First-principles data

Q: What does r2SCAN give for Al at infinite dilution in rock salt HfC [Fm-3m]?
A: The heat of solution of aluminum on the hafnium sublattice is 1.93 eV, the E_sol(Al_Hf) at the solubility limit is 2.38 eV, the change in supercell volume on replacing one hafnium atom with aluminum is -3.7 Å³ and the Al–vacancy binding energy for Al on the Hf site is 0.88 eV.